Calculated properties

- FeRh36Sn23 [No. 146]: DFT (r2SCAN) volume 17.7 Å³ per atom